{"formula": "InGa6P7", "sg": "R3m", "case": "Pb substituting for Ga (site 1 of 6), 1 in 18", "xc": "PBEsol", "remark": "doubtful: it relaxed to a cell whose proportions differ from the given one's by over 8%", "substitution energy [eV]": 2.15}
{"formula": "InTi₃Mg₂", "sg": "Amm2", "xc": "AM05", "remark": "doubtful: it includes the strain energy of another functional's geometry", "mixing energy relative to Ti₅In and Mg₅In in the Amm2 structure [meV/atom]": 148}
{"formula": "CdSb₆S₈I₄", "sg": "P1̄", "case": "neutral antimony vacancy (VSb) (site 2 of 3), 38 atoms per supercell, pure elements as reference", "xc": "PBEsol", "remark": "doubtful: this method may have relaxed the cell to another structure than the given one", "formation energy [eV]": 2.46}
{"formula": "Nb₆Ta₂Ti", "sg": "C2/m", "case": "neutral titanium vacancy (VTi), 36 atoms per supercell", "xc": "HSE06", "density of states N(E) averaged over approximately E_F ± 0.4 eV [states/eV per atom]": 1.110}